First-principles data

At the DFT-r2SCAN level, In₄PbGe₃Te₄ (No. 6) (remark: doubtful: it includes the strain energy of another functional's geometry) shows a ΔE_mix vs. R3̄m InGeTe and R3̄m InPbTe of -3.491 meV/atom. At the v2-sregTM level, a neutral vacant S site (Va_S) (next to 1 Hf and 2 Nb) in SnHfNb₂S₈ (No. 10) (24-atom cell) shows a DOS near EF (about ±0.4 eV) of 0.378 states/eV per atom. According to DFT-r2SCAN, substitutional Se on the O site (Se_O) (site 3 of 3) in ZrMo₂O₈ (zirconium molybdate) (No. 12) (1 in 48) (remark: doubtful: it includes the strain energy of another functional's geometry) has a substitution energy E_sub of 3.0 eV. At the DFT-r2SCAN level, substitutional Ge on the In site (Ge_In) (11-fold site) in Au₇In₆Sn₂ (No. 146) (1 in 12) shows a substitution energy E_sub of 0.5 eV. According to DFT-r2SCAN, Y₃Bi₂S (No. 164) has a DOS near EF (about ±0.4 eV) of 0.301 states/eV per atom. According to DFT-HSE06, a (112̄0) slab of LaFe₂Si (No. 166) (8.1 Å film) has a work function of 3.6 eV. At the vdW-DF2 level, a (112̄0) slab of Ru₃RhCo₃ (No. 160) (5.2 Å film) shows a work function of 4.5 eV. At the DFT-PBEsol level, a (001) slab of Sc₅Sb₄Te (No. 87) (8.7 Å film) shows a DOS near EF (about ±0.2 eV) of 0.303 states/eV per atom. According to DFT-PBEsol, a (010) slab of monoclinic lanthanum cobalt manganite (10.8 Å film) has a magnetic moment of 0.5 Bohr magnetons per atom. According to MS0, Mg₂HfZr₃In₂ (No. 69) (remark: doubtful: it includes the strain energy of another functional's geometry) has a formation energy from the elements of -0.2 eV per atom. According to DFT-r2SCAN, Ni₈CuSn₂Sb (No. 8) has a cell length a of 22.19 Å, a cell parameter along the b axis of 3.726 Å and a c-axis length of 3.742 Å. At the DFT-r2SCAN level, a (100) slab of WRh₃ (No. 59) (8.6 Å film) shows a DOS near EF (about ±0.2 eV) of 1.054 states/eV per atom.